Simulation summary

Formula	Symmetry	Case	Functional	Remark	Result
quartz (SiO2)	#154	As atom occupying a Si lattice site neighboring an O vacancy, total magnetic moment 1 μB for q = 0 and 0 μB for q = -1	DD-r²SCAN	-	(-/0) CTL above the VBM 7.35 eV; (-/0) CTL below the CBM 3.23 eV
(100)-oriented HfF4 surface	-	reaction Hf* + F* + SiCl4(g) → HfCl* + SiFCl3(g) at a top Hf atom (originally bonded to 6 F), 1.52 nm² slab cell	r²SCAN+rVV10	not checked against measurements	energy change on ligand uptake -0.30 eV
amorphous Si3N4 (NH2: 4.3 nm⁻², NH: 4.3 nm⁻²)	-	Hf atom (bonded to 4 Br, and to 2 N of the surface) of intact adsorbed HfBr4, surface coverage 0.86 nm⁻²	r²SCAN+rVV10	one small patch, and a learned potential made the glass; the surface is metastable, as it has a lower form; at best metastable, as a reacted form is lower	shortest Hf-Br bond distance 2.50 Å; longest Hf-Br bond distance 2.62 Å; shortest adsorbate–surface Hf–N distance 2.32 Å; largest Hf(adsorbate)–N(surface) bond distance 2.35 Å; perpendicular height above the outermost heavy atom of the adsorbate-free substrate 0.8 Å
Sr-Sn co-doped wurtzite GaN with 25% Sr and 25% Sn on the cation sites	-	zero stress, single Ga24Sr12Sn12N48 SQS, lowest-energy unconstrained switching path found, 48 f.u. reversed	r2SCAN	not checked against measurements; a structure has almost no gap, so the k-mesh may be too coarse	switching barrier Eb 37.3 meV per formula unit
gaseous Si(NH3)⁻	-	quartet, in loosely held pieces, anion of: amminesilicon	PBE0-D3(BJ)//ωB97X-D3(BJ)	the doublet is spin-contaminated, so the true gap may differ much	electronic energy of the doublet relative to the quartet 0.41 eV
gaseous Al(C5Me5)Me2	-	name: dimethyl(pentamethylcyclopentadienyl)aluminium	ωB97M-V without VV10//ωB97X-D3(BJ)	-	μ_tot 1.89 D
gaseous RuBr2(CO)	-	name: dibromo(carbonyl)ruthenium	ωB97M-V//ωB97X-D3(BJ)	a ground state's spin is unsure	cation relaxation energy (E_relaxed − E_neutral geometry) -0.27 eV
NH2* → NH* + H* on Ru(0001) precovered with 9.8 × 10¹⁴ NH cm⁻²	-	slab cell with a surface area of 1.02 nm²	harmonic transition-state theory on r²SCAN+rVV10//rev-vdW-DF2	the same calculation in rev-vdW-DF2 missed its lab check on clean surfaces' barriers; the barrier may be too high, as the path starts above the reactants' lowest state	lg(k_rev/s⁻¹) at 300 °C, site-normalised, unit coverages 3.4
isolated neutral Al–Zr atom pair	-	zero of energy at infinitely separated atoms, lowest electronic state obtained	scalar-relativistic PBE0	not checked against measurements	two-body interaction energy at 0.5 Å separation 1051.5 eV; two-body interaction energy at 0.6 Å separation 586.6 eV; two-body interaction energy at 0.7 Å separation 353.4 eV; two-body interaction energy at 0.8 Å separation 229.4 eV; two-body interaction energy at 0.9 Å separation 155.5 eV; two-body interaction energy at 1 Å separation 105.7 eV
beta-Ga2O3	#12	interstitial N, total magnetic moment 0 μB for q = +3 and 1 μB for q = +2, metastable configuration at q = +3	HSE06	the same atoms are lower as another defect; the host also self-traps holes; such barriers missed their lab check, and real ones can be far lower	ΔEb for hole capture, q = +2 (classical, from potential energy curves along the configuration coordinate) 0.02 eV; Marcus activation energy for hole capture by the defect in charge state +2 0.02 eV
the gas-phase reaction MoO2Br2 + Si(OH)(OSiH3)3 → MoO2(OH)Br + SiBr(OSiH3)3	-	second reactant: a molecular model of a lone silanol; surface modeled: silica	transition-state theory with Eckart tunneling on PW6B95-D3(BJ)//ωB97X-D3(BJ)	not checked against measurements	log10 of the bimolecular rate constant in cm³/(molecule·s) at 100 °C (high-pressure limit) -28.4; log10 of the bimolecular rate constant in cm³/(molecule·s) at 200 °C (high-pressure limit) -26.0; log10 of the bimolecular rate constant in cm³/(molecule·s) at 300 °C (high-pressure limit) -24.4; log10 of the bimolecular rate constant in cm³/(molecule·s) at 400 °C (high-pressure limit) -23.3
Y,Ge-codoped m-ZrO2 (P21/c), 12.5% Y and 6.25% Ge per cation site, compensating V_O on 3.12% of O sites	-	fully relaxed, single Zr26Y4Ge2O62 SQS	r2SCAN	not checked against measurements	shortest axis of the pseudocubic unit cell 5.162 Å; intermediate pseudocubic lattice parameter 5.204 Å; length of the longest pseudocubic cell edge 5.383 Å
(2×1)-reconstructed Si(100) carrying one H on every dimer atom	-	etch step (*Ge)(*Si)(*SiH)SiF + HF(g) + H2O(g) → (*Si)(*SiH)SiF2 + *GeH + H2O(g) (HF breaking the Si-Ge back bond, with H2O as the proton's relay; Ge in place of one of the site's Si neighbours), 1.18 nm² slab cell	r²SCAN+rVV10	this method missed its lab check on barriers; a higher saddle may lie on the way; the saddle covers only a later part of the step	intrinsic barrier from the adsorbed state 1.07 eV; transition state energy with respect to the separated reactants 0.15 eV
gas-phase reaction Al(CH3CH(CH2)CH3)2(acac) → Al(CH3C(O)CHC(CH2)O)(CH3CH(CH2)CH3) + CH3CH(CH3)CH3	-	acac: acetylacetonate	transition-state theory on r²SCAN-D4//PBE0-D3(BJ) with Lindemann falloff	the same calculation in ωB97M-V missed its lab check on main-group rates	log10 of the first-order rate constant in s⁻¹ at 300 °C under 100 Pa of N2 -6.5
amorphous MoO3, OH coverage 4.1 nm⁻² (native MoOx model)	-	ethanol adsorbed, 1.46 nm² periodic slab, gas held at 10 Pa	transition-state theory on rev-vdW-DF2//r²SCAN+rVV10	not checked against measurements; one patch of a glass that a learned potential made	lg θeq for molecular adsorption at 250 °C, with no reactions considered -3.0
AlCl3 adsorbed on fluorinated bixbyite Y2O3(111) with 9.3 F per nm²	-	coverage 0.52 × 10¹⁴ cm⁻², molecular state	r²SCAN+rVV10	not checked against measurements; one of several forms of this termination; counts from the monomer, though the vapour can be largely dimers	electronic adsorption energy ΔE_ads, exothermic negative -3.29 eV
anatase TiO2 with 3 Ga_Ti + 1 Ga_i per 12 f.u.	-	minimum-energy configuration among those examined, symmetry P1, at zero applied stress, ideal anatase axes ordered a ≤ b	PBEsol	the same calculation in PBEsol on the r2SCAN+rVV10 structure missed its lab check	optical relative permittivity parallel to a 5.81; ε^∞_bb 5.81; ε^∞_cc 5.51
isolated neutral Ru–Ba atom pair	-	zero of energy at infinitely separated atoms, lowest electronic state obtained	scalar-relativistic LDA	not checked against measurements	two-body interaction energy at 0.35 Å separation 9032.3 eV; two-body interaction energy at 0.4 Å separation 6242.7 eV; two-body interaction energy at 0.45 Å separation 4504.2 eV; two-body interaction energy at 0.5 Å separation 3332.3 eV; two-body interaction energy at 0.6 Å separation 1880.0 eV; two-body interaction energy at 0.7 Å separation 1082.0 eV
a shorted capacitor of polar (Pca21) HfO2 (001) between Mo(110) electrodes	-	6 cation planes thick, bcc Mo strained to fit the film, abrupt single-domain model, polarization counted from cubic fluorite	TASK on r²SCAN+rVV10 geometries	the same calculation in HSE06 missed its lab check; the film is so thin that its interfaces distort its middle	n-type Schottky barrier with polarisation pointing away from the interface 2.45 eV; electron Schottky barrier height with polarization pointing toward the interface 2.67 eV; hole Schottky barrier height with polarization pointing away from the interface 3.44 eV; hole injection barrier at the electrode to which the polarization points 3.22 eV
freestanding Hf0.5Zr0.5O2 membrane with (110) faces and 4 cation layers, derived from the tetragonal P42/nmc polymorph	-	indexed on a 3.6 × 3.6 × 5.2 Å cell, Hf and Zr in alternate planes, in-plane lattice relaxed, with areas as cut, bare, held to its symmetry	r²SCAN on r²SCAN+rVV10 geometries	not checked against measurements; keeps its phase only while its symmetry is held	surface energy γ (mean of both faces) 2.08 J/m²; energy difference E − Em (m: bulk monoclinic P21/c phase) 963.1 meV per cation; absolute vacuum-level difference between the two surfaces 0.00 eV
zinc-blende SiGe	-	P atom occupying a Ge lattice site neighboring a Si vacancy, spin-1/2 center in the ordered alloy, -2 charge state, symmetry close to Cs	r²SCAN on HSE06 geometries	-	total germanium spin population 0.60 electrons; total phosphorus spin population 0.01 electrons; total silicon spin population 0.39 electrons
the gas-phase dissociation AlH(OSiMe3) → Al(OSiMe3) + H	-	-	PBE0-D3(BJ)//ωB97X-D3(BJ)	not checked against measurements	dissociation energy at 0 K 1.47 eV
CuAu-I ordered InGaAs2	P-4m2	Sn on In's site, an ordered alloy, in its lowest form at each charge	HSE06	not checked against measurements	ΔEf (q = +1, EF = E_VBM) at a hydrostatic volume change ΔV/V0 = -1.5% 14 meV; ΔEf (q = +1, EF = E_VBM) at a hydrostatic volume change ΔV/V0 = +1.5% -14 meV; change in defect formation energy at -2% biaxial strain in the (001) plane for charge state +1, with the Fermi level at the VBM 112 meV; change in defect formation energy at +2% biaxial strain in the (001) plane for charge state +1, with the Fermi level at the VBM -61 meV; E_form(ε = -1%) − E_form(ε = 0), uniaxial σ ∥ [100] in tetragonal indexing, q = +1, EF = EV 65 meV; E_form(ε = +1%) − E_form(ε = 0), uniaxial σ ∥ [100] in tetragonal indexing, q = +1, EF = EV 10 meV
α-Al2O3	-	Mo atom occupying an Al lattice site, net charge +3 e	r2SCAN	-	separation between the molybdenum atom and each of its 3 nearest oxygen atoms 1.83 Å; harmonic molybdenum–oxygen stretch constant for the 3 closest oxygen atoms 20.6 eV/Å²; Mo–O distance (4th to 6th nearest O atoms) 1.98 Å; k_stretch(Mo–O) for the 4th–6th nearest O 7.9 eV/Å²
W (110), bare	-	(cyclopentadienyl)trimethoxohafnium adsorbed on a full inhibitor layer of aniline (bound by aniline → C6H6N* + ½ H2; 2.0 per nm²), 1.48 nm² periodic slab, gas held at 10 Pa	transition-state theory on optB88-vdW//r²SCAN+rVV10	not checked against measurements; with estimated vibrations	lg θeq for molecular adsorption at 250 °C, with no reactions considered -3.9
O interstitial in amorphous In-Ga-Zn-O (In:Ga:Zn = 2:3:1)	-	site forming a peroxide in charge state 0, one O bonded to Ga (1.89 Å) and In (2.37 Å), the other to Ga (1.94 Å) and In (2.20 Å)	DD-PBE0	a learned potential made the glass; not checked against measurements, and a related check on crystals missed; one site in one model	(2-/0) CTL below the CBM 1.28 eV; (2-/0) CTL above the VBM 2.26 eV
substitutional Ag on one Al site 5.4 Å below the Al-terminated Al3Ti(110) surface	-	-	rev-vdW-DF2	this method missed its lab check on pure metals	substitution energy of Ag for Al relative to bulk Ag and bulk Al 0.97 eV
InGaZnO4 in the amorphous phase	-	O atom (bonded to 1 In, 1 Ga and 1 Zn; to 1 In, 1 Ga and 2 Zn without the defect; 2.38 Å from the defect) at an O vacancy (charge +2; the missing O was bonded to 2 In and 2 Zn; nearest metals Zn at 2.2 Å, In at 2.3 Å, In at 2.4 Å, Zn at 2.5 Å and Zn at 3.4 Å)	r2SCAN	not checked against measurements; a learned potential made the glass; without the cell's charged background, about 0.2 eV higher per unit of positive charge; with the core hole its sign may differ	ΔEB(O 1s, initial state) with respect to the pristine-film O average 0.22 eV; defect-induced initial-state shift in the O 1s binding energy of the same atom 0.29 eV
hexagonal Co	#194	free-standing [10-10] NW (diameter 0.43 nm), 6 atoms per period	PBEsol	a lower magnetic state may have been missed	N(EF) 1.15 states/(eV atom)
α-AlF3 (11-20)	-	reaction Al(acac)2* + F* + Hacac(g) → Al(acac)3* + HF(g) at a top Al atom (originally bonded to 5 F), 1.39 nm² slab cell	ωB97M-V//r²SCAN+rVV10	not checked against measurements; a state may be metastable	energy change on ligand uptake 0.19 eV
a free-standing (011) film of 5 cation layers cut from polar orthorhombic (Pmn21) HfO2	-	indexed on a 3.4 × 5.1 × 3.8 Å cell, at +1.5% biaxial strain, bare	r²SCAN+rVV10	the same calculation in HSE06 missed its lab check; the k-mesh can miss a band edge	IE from the bulk valence band edge (P⁺ face) 7.64 eV; E_vac − E_VBM(bulk) at the negative polar surface 7.64 eV
bare (111)-oriented iridium surface	-	surface Ir atom (bonded to 9 Ir, and to C of the adsorbate; 0.2 Å above the adsorbate-free surface's top heavy atom) beside intact adsorbed MgCp2, surface coverage 0.98 nm⁻²	r²SCAN ΔSCF on r²SCAN+rVV10 geometries	its lab check passed, but had no case like this; partly dissociated, with a bond stretched by over 18%	binding energy Eb of the iridium 4f7/2 level with respect to the Fermi energy after calibration to one experimental line 60.51 eV; binding energy offset of the iridium 4f7/2 photoemission peak from the substrate's own peak -0.30 eV; initial-state contribution to the Ir 4f7/2 core-level shift relative to the substrate peak -0.40 eV; final-state (screening) contribution to the Ir 4f7/2 binding energy shift from the substrate line 0.10 eV